Computed values

A Ta-on-Mo substitution in 3R-MoS2 was studied in r2SCAN+rVV10 with HSE06 band edges (remark: this method missed its lab check), where its most positive stable charge state equals 0.00 e and its lowest stable charge state equals -1 e.